Computed values

| compound | symmetry | system | theory | E_f [eV atom⁻¹] |
|---|---|---|---|---|
| Ruddlesden-Popper Ba2ZrO4 | - | - | r2SCANh | -3.40 |
| Mo3Mn8In | P-4m2, tetragonal | - | r2SCAN | 0.14 |
| Fe4GaSb3 | P6_3/mmc, hexagonal | - | r2SCAN | 0.12 |
| NiPtGeO5 | P2_1/c, monoclinic | - | r2SCAN+U | -1.28 |
| Sr2CoTeSe5 | P1, triclinic | - | r2SCAN | -1.11 |
| Rb2FeAl3 | P-1 | - | r2SCAN | -0.07 |
| SnRu2Se4 | Aea2, orthorhombic | non-spin-polarized | r2SCAN+rVV10 | -0.26 |
| Dy2ScGe2 | P4/mbm, tetragonal | - | r2SCAN | -0.94 |